At the GLLB-SC level, Ge<sub>3</sub>Si<sub>3</sub>N<sub>8</sub> (space group Imm2, no. 44) (biaxially strained by -2% in the (001) plane) shows a direction-averaged hole mass m<sub>h</sub> (harmonic mean) of 1.087 m0.
According to GGA-PBEsol, Mg<sub>4</sub>ZnCdO<sub>6</sub> (space group Pm, no. 6) (remark: doubtful) has a direction-averaged hole mass m<sub>h</sub> (harmonic mean) of 1.607 m0.
At the r2SCAN+rVV10 level, Pb2BiTaO6 (space group Pmm2) (remark: doubtful) shows a direction-averaged hole mass m<sub>h</sub> (harmonic mean) of 1.365 m0.
At the GGA-PBEsol level, PbGeSeS<sub>3</sub> (space group P1, no. 1) (at the lattice parameters of SnGeSeS<sub>3</sub>) (remark: doubtful) shows a direction-averaged hole mass m<sub>h</sub> (harmonic mean) of 0.376 m0.